PBE+D3 gives Cd2SeTe in R3m (remark: doubtful: it includes the strain energy of another functional's geometry) an energy relative to the Pmc21 phase of 4.65 meV atom⁻¹.
PBEsol+D3(BJ) gives CuAu-I AlGaAs2 an energy relative to the Pmc21 phase of -7.88 meV atom⁻¹.